| formula | symmetry | system | method | remark | result |
|---|---|---|---|---|---|
| SiC (silicon carbide) | P63mc | interstitial sodium atom at a (0001) single Shockley fault (1SSF) with (3,1) stacking, 4H, Zhdanov sequence towards the Si face, q = +1 | PBEsol on rescaled r²SCAN geometries (VASP) | not checked against measurements; uncertain by about 0.005 eV from the potential step across the fault | energy of segregation from the guest's lower-energy side of the polar fault to its preferred site within or next to the fault (negative when bound) 0.007 eV |
| Ru (ruthenium metal) | P63/mmc | substitutional Mg on the Ru site at the maximum of the generalized stacking fault energy (GSFE) curve for 1/3[-12-10] slip on the (10-10) plane | PBEsol on r²SCAN geometries | not checked against measurements | ΔE_seg (site adjacent to the fault plane, nearest position, negative = segregation favored) -0.620 eV |
| CoSi(100) slab with one Ti atom substituted at the Co site 0.9 Å below its Co/Si-terminated surface | - | - | rev-vdW-DF2 | this method missed its lab check on pure metals | segregation energy relative to the equivalent site 4.3 Å below the surface (negative if this site is favored) -1.36 eV |